Computed values

tetragonal Cs$_{2}$SeI$_{4}$ (I4/mmm) (ε$_{biax}$ = -2.4% in the (001) plane) was studied in optB88-vdW (remark: without LO-TO splitting), where its highest phonon wavenumber at q = 0 (without LO–TO splitting) equals 147 cm^-1.
Au2ZnGeTe2Se2 (P1) was studied in DFT (PBEsol) (remark: doubtful), where its static dielectric constant κ equals 15.9.
trigonal VMoSe$_{3}$Te (P3m1) was studied in r2SCAN+D3(BJ), where its calculated density equals 6.561 g cm⁻³, its mean NN distance equals 2.544 Å, its length of lattice vector a equals 3.382 Å, its c-axis lattice parameter equals 13.06 Å and its mean bond length between the V site and its 6 nearest neighbours equals 2.502 Å.
La2ScGe2 (Immm) was studied in hybrid DFT (HSE06), where its density of states within about 0.2 eV of the Fermi energy equals 0.622 states/eV per atom.